Calculations on electrons in gamma-GaSe in R3m with r²SCAN with spin–orbit coupling yield a thermopower at room temperature for a doping level of 1e+18 cm⁻³ of -452 uV/K, a thermopower at room temperature for a doping level of 1e+19 cm⁻³ of -284 uV/K, a thermopower at room temperature for a doping level of 1e+20 cm⁻³ of -152 uV/K and a thermopower at room temperature for a doping level of 1e+21 cm⁻³ of -45 uV/K. With HSE06 with spin–orbit coupling, we obtain for electrons in Hf2FePdSb2 in I-42d a thermopower at room temperature for a doping level of 1e+18 cm⁻³ of -524 uV/K, a thermopower at room temperature for a doping level of 1e+19 cm⁻³ of -328 uV/K, a thermopower at room temperature for a doping level of 1e+20 cm⁻³ of -149 uV/K and a thermopower at room temperature for a doping level of 1e+21 cm⁻³ of -54 uV/K. Calculations on negative charge carriers (e⁻) in tetragonal Hf$_{2}$Ba$_{3}$O$_{5}$S$_{2}$ in I4/mmm, tetragonal with HSE06 with spin–orbit coupling yield a thermopower at room temperature for a doping level of 1e+18 cm⁻³ of -542 uV/K, a thermopower at room temperature for a doping level of 1e+19 cm⁻³ of -344 uV/K, a thermopower at room temperature for a doping level of 1e+20 cm⁻³ of -157 uV/K and a thermopower at room temperature for a doping level of 1e+21 cm⁻³ of -42 uV/K. With r²SCAN with spin–orbit coupling, we obtain for holes in BaS4O13 in C2/c (remark: The holes are so heavy that they may hop rather than move in bands, which the calculation assumes) a thermopower at room temperature for a doping level of 1e+18 cm⁻³ of 779 uV/K, a thermopower at room temperature for a doping level of 1e+19 cm⁻³ of 581 uV/K, a thermopower at room temperature for a doping level of 1e+20 cm⁻³ of 382 uV/K and a thermopower at room temperature for a doping level of 1e+21 cm⁻³ of 180 uV/K. With r²SCAN with spin–orbit coupling, we obtain for electrons in Ag3PO4 in I-42m (remark: The undoped crystal's own electrons and holes change the coefficient by 10 μV/K or more up to 10¹⁸ per cm³ at 600 K and up to 10¹⁹ at 900 K, and the second set's often at heavier doping and lower temperature too. Those values hang on the gap, and on giving electrons and holes the same relaxation time. r2SCAN usually makes a gap too narrow. HSE06 gives these bands a gap of 1.64 eV) a thermopower at room temperature for a doping level of 1e+18 cm⁻³ of -375 uV/K, a thermopower at room temperature for a doping level of 1e+19 cm⁻³ of -187 uV/K and a thermopower at room temperature for a doping level of 1e+20 cm⁻³ of -56 uV/K. Calculations on p-type transport in rhombohedral HfNbP$_{3}$O$_{12}$ in R3c, rhombohedral with HSE06 with spin–orbit coupling (remark: The holes are so heavy that they may hop rather than move in bands, which the calculation assumes) yield a thermopower at room temperature for a doping level of 1e+18 cm⁻³ of 753 uV/K, a thermopower at room temperature for a doping level of 1e+19 cm⁻³ of 555 uV/K, a thermopower at room temperature for a doping level of 1e+20 cm⁻³ of 356 uV/K and a thermopower at room temperature for a doping level of 1e+21 cm⁻³ of 156 uV/K. With r²SCAN with spin–orbit coupling, we obtain for negative charge carriers (e⁻) in monoclinic Ba$_{2}$SiS$_{4}$ in P2$_{1}$/m, monoclinic a thermopower at room temperature for a doping level of 1e+18 cm⁻³ of -556 uV/K, a thermopower at room temperature for a doping level of 1e+19 cm⁻³ of -360 uV/K, a thermopower at room temperature for a doping level of 1e+20 cm⁻³ of -183 uV/K and a thermopower at room temperature for a doping level of 1e+21 cm⁻³ of -58 uV/K. With HSE06 with spin–orbit coupling, we obtain for negative charge carriers (e⁻) in orthorhombic V$_{4}$Bi$_{3}$YO$_{16}$ in C222, orthorhombic a thermopower at room temperature for a doping level of 1e+18 cm⁻³ of -675 uV/K, a thermopower at room temperature for a doping level of 1e+19 cm⁻³ of -477 uV/K, a thermopower at room temperature for a doping level of 1e+20 cm⁻³ of -280 uV/K and a thermopower at room temperature for a doping level of 1e+21 cm⁻³ of -89 uV/K. Calculations on p-type transport in ε-VO$_{5}$P in Cc, monoclinic with r²SCAN with spin–orbit coupling yield a thermopower at room temperature for a doping level of 1e+18 cm⁻³ of 721 uV/K, a thermopower at room temperature for a doping level of 1e+19 cm⁻³ of 523 uV/K, a thermopower at room temperature for a doping level of 1e+20 cm⁻³ of 327 uV/K and a thermopower at room temperature for a doping level of 1e+21 cm⁻³ of 145 uV/K. With HSE06 with spin–orbit coupling, we obtain for negative charge carriers (e⁻) in monoclinic Tl$_{2}$CO$_{3}$ in C2/m, monoclinic a thermopower at room temperature for a doping level of 1e+18 cm⁻³ of -490 uV/K, a thermopower at room temperature for a doping level of 1e+19 cm⁻³ of -295 uV/K, a thermopower at room temperature for a doping level of 1e+20 cm⁻³ of -122 uV/K and a thermopower at room temperature for a doping level of 1e+21 cm⁻³ of -38 uV/K. With HSE06 with spin–orbit coupling, we obtain for negative charge carriers (e⁻) in cubic AlGa$_{7}$P$_{8}$ in F$\bar{4}$3m, cubic a thermopower at room temperature for a doping level of 1e+18 cm⁻³ of -520 uV/K, a thermopower at room temperature for a doping level of 1e+19 cm⁻³ of -323 uV/K, a thermopower at room temperature for a doping level of 1e+20 cm⁻³ of -137 uV/K and a thermopower at room temperature for a doping level of 1e+21 cm⁻³ of -43 uV/K. Calculations on negative charge carriers (e⁻) in monoclinic GeSi$_{2}$O$_{6}$ in C2/c, monoclinic with r²SCAN with spin–orbit coupling yield a thermopower at room temperature for a doping level of 1e+18 cm⁻³ of -417 uV/K, a thermopower at room temperature for a doping level of 1e+19 cm⁻³ of -226 uV/K and a thermopower at room temperature for a doping level of 1e+20 cm⁻³ of -75 uV/K. Calculations on negative charge carriers (e⁻) in tetragonal Sr$_{2}$TeF$_{2}$ in I4/mmm, tetragonal with r²SCAN with spin–orbit coupling yield a thermopower at room temperature for a doping level of 1e+18 cm⁻³ of -601 uV/K, a thermopower at room temperature for a doping level of 1e+19 cm⁻³ of -405 uV/K, a thermopower at room temperature for a doping level of 1e+20 cm⁻³ of -217 uV/K and a thermopower at room temperature for a doping level of 1e+21 cm⁻³ of -57 uV/K. Calculations on holes in YInTeO6 in P-31c with r²SCAN with spin–orbit coupling (remark: The holes are so heavy that they may hop rather than move in bands, which the calculation assumes) yield a thermopower at room temperature for a doping level of 1e+18 cm⁻³ of 805 uV/K, a thermopower at room temperature for a doping level of 1e+19 cm⁻³ of 606 uV/K, a thermopower at room temperature for a doping level of 1e+20 cm⁻³ of 408 uV/K and a thermopower at room temperature for a doping level of 1e+21 cm⁻³ of 214 uV/K. Calculations on p-type transport in monoclinic Zn$_{2}$TeSe in Cm, monoclinic with HSE06 with spin–orbit coupling yield a thermopower at room temperature for a doping level of 1e+18 cm⁻³ of 398 uV/K, a thermopower at room temperature for a doping level of 1e+19 cm⁻³ of 215 uV/K, a thermopower at room temperature for a doping level of 1e+20 cm⁻³ of 95 uV/K and a thermopower at room temperature for a doping level of 1e+21 cm⁻³ of 38 uV/K. Calculations on p-type transport in monoclinic Zr$_{4}$Sr$_{3}$BaO$_{12}$ in Pm, monoclinic with r²SCAN with spin–orbit coupling yield a thermopower at room temperature for a doping level of 1e+18 cm⁻³ of 769 uV/K, a thermopower at room temperature for a doping level of 1e+19 cm⁻³ of 571 uV/K, a thermopower at room temperature for a doping level of 1e+20 cm⁻³ of 374 uV/K and a thermopower at room temperature for a doping level of 1e+21 cm⁻³ of 188 uV/K. Calculations on p-type transport in rhombohedral Y$_{2}$C$_{3}$N$_{6}$ in R$\bar{3}$c, rhombohedral with HSE06 with spin–orbit coupling yield a thermopower at room temperature for a doping level of 1e+18 cm⁻³ of 772 uV/K, a thermopower at room temperature for a doping level of 1e+19 cm⁻³ of 574 uV/K, a thermopower at room temperature for a doping level of 1e+20 cm⁻³ of 376 uV/K and a thermopower at room temperature for a doping level of 1e+21 cm⁻³ of 179 uV/K. Calculations on negative charge carriers (e⁻) in pyrochlore Ta$_{2}$Sn$_{2}$O$_{7}$ with HSE06 with spin–orbit coupling yield a thermopower at room temperature for a doping level of 1e+18 cm⁻³ of -659 uV/K, a thermopower at room temperature for a doping level of 1e+19 cm⁻³ of -461 uV/K, a thermopower at room temperature for a doping level of 1e+20 cm⁻³ of -271 uV/K and a thermopower at room temperature for a doping level of 1e+21 cm⁻³ of -108 uV/K. Calculations on negative charge carriers (e⁻) in tetragonal Zn$_{2}$SrBaF$_{8}$ in I$\bar{4}$, tetragonal with HSE06 with spin–orbit coupling yield a thermopower at room temperature for a doping level of 1e+18 cm⁻³ of -418 uV/K, a thermopower at room temperature for a doping level of 1e+19 cm⁻³ of -226 uV/K and a thermopower at room temperature for a doping level of 1e+20 cm⁻³ of -75 uV/K. With r²SCAN with spin–orbit coupling, we obtain for p-type transport in orthorhombic ScAgBaSe$_{2}$S in Cmcm, orthorhombic a thermopower at room temperature for a doping level of 1e+18 cm⁻³ of 434 uV/K, a thermopower at room temperature for a doping level of 1e+19 cm⁻³ of 243 uV/K, a thermopower at room temperature for a doping level of 1e+20 cm⁻³ of 99 uV/K and a thermopower at room temperature for a doping level of 1e+21 cm⁻³ of 41 uV/K. Calculations on p-type transport in monoclinic Ag$_{2}$TeSe$_{2}$S in Cc, monoclinic with r²SCAN with spin–orbit coupling (remark: The undoped crystal's own electrons and holes change the coefficient by 10 μV/K or more up to 10¹⁸ per cm³ at 600 K and up to 10¹⁹ at 900 K, and the second set's often at heavier doping and lower temperature too. Those values hang on the gap, and on giving electrons and holes the same relaxation time. r2SCAN usually makes a gap too narrow. HSE06 gives these bands a gap of 1.24 eV) yield a thermopower at room temperature for a doping level of 1e+18 cm⁻³ of 515 uV/K, a thermopower at room temperature for a doping level of 1e+19 cm⁻³ of 325 uV/K, a thermopower at room temperature for a doping level of 1e+20 cm⁻³ of 167 uV/K and a thermopower at room temperature for a doping level of 1e+21 cm⁻³ of 53 uV/K. Calculations on negative charge carriers (e⁻) in orthorhombic PdTiSi in Pnma, orthorhombic with r²SCAN with spin–orbit coupling (remark: The undoped crystal's own electrons and holes change the coefficient by 10 μV/K or more up to 10²⁰ per cm³ at 300 K, up to 10²¹ at 600 K and up to 10²¹ at 900 K, and the second set's often at heavier doping and lower temperature too. Those values, of which some even have their sign reversed, hang on the overlap, and on giving electrons and holes the same relaxation time. HSE06 gives these bands no gap) yield a thermopower at room temperature for a doping level of 1e+18 cm⁻³ of 36 uV/K, a thermopower at room temperature for a doping level of 1e+19 cm⁻³ of 35 uV/K, a thermopower at room temperature for a doping level of 1e+20 cm⁻³ of 21 uV/K and a thermopower at room temperature for a doping level of 1e+21 cm⁻³ of -38 uV/K. Calculations on electrons in the conduction band of ScAlSe3 in Ama2 with r²SCAN with spin–orbit coupling yield a thermopower at room temperature for a doping level of 1e+18 cm⁻³ of -592 uV/K, a thermopower at room temperature for a doping level of 1e+19 cm⁻³ of -394 uV/K, a thermopower at room temperature for a doping level of 1e+20 cm⁻³ of -201 uV/K and a thermopower at room temperature for a doping level of 1e+21 cm⁻³ of -78 uV/K. Calculations on negative charge carriers (e⁻) in tetragonal GaAgGeSe$_{4}$ in I$\bar{4}$, tetragonal with HSE06 with spin–orbit coupling yield a thermopower at room temperature for a doping level of 1e+18 cm⁻³ of -303 uV/K, a thermopower at room temperature for a doping level of 1e+19 cm⁻³ of -129 uV/K, a thermopower at room temperature for a doping level of 1e+20 cm⁻³ of -63 uV/K and a thermopower at room temperature for a doping level of 1e+21 cm⁻³ of -44 uV/K. Calculations on electrons in Be2Si2AsP3 in C2 with HSE06 with spin–orbit coupling yield a thermopower at room temperature for a doping level of 1e+18 cm⁻³ of -383 uV/K, a thermopower at room temperature for a doping level of 1e+19 cm⁻³ of -202 uV/K, a thermopower at room temperature for a doping level of 1e+20 cm⁻³ of -93 uV/K and a thermopower at room temperature for a doping level of 1e+21 cm⁻³ of -35 uV/K. Calculations on p-type transport in orthorhombic AlPS$_{4}$ in I222, orthorhombic with HSE06 with spin–orbit coupling yield a thermopower at room temperature for a doping level of 1e+18 cm⁻³ of 636 uV/K, a thermopower at room temperature for a doping level of 1e+19 cm⁻³ of 439 uV/K, a thermopower at room temperature for a doping level of 1e+20 cm⁻³ of 247 uV/K and a thermopower at room temperature for a doping level of 1e+21 cm⁻³ of 88 uV/K. With r²SCAN with spin–orbit coupling, we obtain for negative charge carriers (e⁻) in pyrite-type SiP$_{2}$ (remark: The undoped crystal's own electrons and holes change the coefficient by 10 μV/K or more up to 10²¹ per cm³ at 300 K, up to 10²¹ at 600 K and up to 10²¹ at 900 K, and the second set's often at heavier doping and lower temperature too. Those values, of which some even have their sign reversed, hang on the overlap, and on giving electrons and holes the same relaxation time. r2SCAN can close a real gap. HSE06 gives these bands no gap) a thermopower at room temperature for a doping level of 1e+18 cm⁻³ of 8 uV/K, a thermopower at room temperature for a doping level of 1e+19 cm⁻³ of 8 uV/K, a thermopower at room temperature for a doping level of 1e+20 cm⁻³ of 8 uV/K and a thermopower at room temperature for a doping level of 1e+21 cm⁻³ of 1 uV/K. Calculations on p-type transport in monoclinic CdHg$_{2}$Te$_{3}$ in Cc, monoclinic with r²SCAN with spin–orbit coupling (remark: The undoped crystal's own electrons and holes change the coefficient by 10 μV/K or more up to 10¹⁹ per cm³ at 300 K, up to 10¹⁹ at 600 K and up to 10²⁰ at 900 K, and the second set's often at heavier doping and lower temperature too. Those values, of which some even have their sign reversed, hang on the gap, and on giving electrons and holes the same relaxation time. r2SCAN can close a real gap. HSE06 gives these bands a gap of 0.18 eV) yield a thermopower at room temperature for a doping level of 1e+18 cm⁻³ of -24 uV/K, a thermopower at room temperature for a doping level of 1e+19 cm⁻³ of 182 uV/K, a thermopower at room temperature for a doping level of 1e+20 cm⁻³ of 91 uV/K and a thermopower at room temperature for a doping level of 1e+21 cm⁻³ of 28 uV/K. Calculations on p-type transport in orthorhombic NaCa$_{4}$B$_{3}$O$_{9}$ in Ama2, orthorhombic with HSE06 with spin–orbit coupling (remark: The holes are so heavy that they may hop rather than move in bands, which the calculation assumes) yield a thermopower at room temperature for a doping level of 1e+18 cm⁻³ of 741 uV/K, a thermopower at room temperature for a doping level of 1e+19 cm⁻³ of 542 uV/K, a thermopower at room temperature for a doping level of 1e+20 cm⁻³ of 344 uV/K and a thermopower at room temperature for a doping level of 1e+21 cm⁻³ of 141 uV/K. With HSE06 with spin–orbit coupling, we obtain for negative charge carriers (e⁻) in orthorhombic PtF$_{4}$ in Fdd2, orthorhombic (remark: The electrons are so heavy that they may hop rather than move in bands, which the calculation assumes) a thermopower at room temperature for a doping level of 1e+18 cm⁻³ of -789 uV/K, a thermopower at room temperature for a doping level of 1e+19 cm⁻³ of -591 uV/K, a thermopower at room temperature for a doping level of 1e+20 cm⁻³ of -393 uV/K and a thermopower at room temperature for a doping level of 1e+21 cm⁻³ of -197 uV/K. Calculations on p-type transport in cubic WO$_{3}$ in Im$\bar{3}$, cubic with HSE06 with spin–orbit coupling yield a thermopower at room temperature for a doping level of 1e+18 cm⁻³ of 823 uV/K, a thermopower at room temperature for a doping level of 1e+19 cm⁻³ of 625 uV/K, a thermopower at room temperature for a doping level of 1e+20 cm⁻³ of 427 uV/K and a thermopower at room temperature for a doping level of 1e+21 cm⁻³ of 227 uV/K. With HSE06 with spin–orbit coupling, we obtain for electrons in LaAgMo2O8 in I-4 a thermopower at room temperature for a doping level of 1e+18 cm⁻³ of -626 uV/K, a thermopower at room temperature for a doping level of 1e+19 cm⁻³ of -428 uV/K, a thermopower at room temperature for a doping level of 1e+20 cm⁻³ of -233 uV/K and a thermopower at room temperature for a doping level of 1e+21 cm⁻³ of -61 uV/K.